Calculated properties

pyrophanite (MnTiO3) in R-3 / r2SCAN+U / average sound velocity vm: 4.31 km/s / maximum speed of sound in any direction: 8.36 km/s / slowest speed of sound in any crystal direction: 3.25 km/s / characteristic acoustic impedance of the polycrystalline material: 35.1 MRayl / Cahill's glass limit of the phonon thermal conductivity at 300 K: 1.34 W/m-K
HgGa2GeAs4 in I-42m / r2SCAN+rVV10 / average sound velocity vm: 2.76 km/s / maximum speed of sound in any direction: 4.69 km/s / slowest speed of sound in any crystal direction: 2.03 km/s / characteristic acoustic impedance of the polycrystalline material: 27.5 MRayl / Cahill's glass limit of the phonon thermal conductivity at 300 K: 0.60 W/m-K
alpha-copper(II) orthovanadate in P-1 / r2SCAN+U / average sound velocity vm: 2.97 km/s / maximum speed of sound in any direction: 7.14 km/s / slowest speed of sound in any crystal direction: 1.81 km/s / characteristic acoustic impedance of the polycrystalline material: 23.6 MRayl / Cahill's glass limit of the phonon thermal conductivity at 300 K: 1.01 W/m-K
MgNiP4O12 in C2/c / r2SCAN+U / average sound velocity vm: 4.22 km/s / maximum speed of sound in any direction: 7.47 km/s / slowest speed of sound in any crystal direction: 3.24 km/s / characteristic acoustic impedance of the polycrystalline material: 20.5 MRayl / Cahill's glass limit of the phonon thermal conductivity at 300 K: 1.26 W/m-K
ScAl3N4 in Amm2 / r2SCAN / average sound velocity vm: 5.67 km/s / maximum speed of sound in any direction: 10.58 km/s / slowest speed of sound in any crystal direction: 3.87 km/s / characteristic acoustic impedance of the polycrystalline material: 31.8 MRayl / Cahill's glass limit of the phonon thermal conductivity at 300 K: 1.50 W/m-K
YHS in P-6m2 / r2SCAN / average sound velocity vm: 4.48 km/s / maximum speed of sound in any direction: 6.97 km/s / slowest speed of sound in any crystal direction: 3.83 km/s / characteristic acoustic impedance of the polycrystalline material: 29.5 MRayl / Cahill's glass limit of the phonon thermal conductivity at 300 K: 1.12 W/m-K
ScGaN2 in Pna2_1 / r2SCAN / average sound velocity vm: 4.01 km/s / maximum speed of sound in any direction: 7.68 km/s / slowest speed of sound in any crystal direction: 2.90 km/s / characteristic acoustic impedance of the polycrystalline material: 33.7 MRayl / Cahill's glass limit of the phonon thermal conductivity at 300 K: 1.19 W/m-K